Simulation summary

Within r²SCAN+rVV10, the band of the Si-H stretch of SiH bonded to three Si (2 modes per cell) at the reacting site before the step SiH3Cl(g) → SiH3* + Cl* (at two bonded surface atoms (bare Si and bare Si)) on otherwise H-covered Si(110) (1.3 nm² cell) is found to have a harmonic wave number of the lowest-energy mode in the band of 2140 1/cm and a harmonic wavenumber of the highest mode in the band of 2155 1/cm.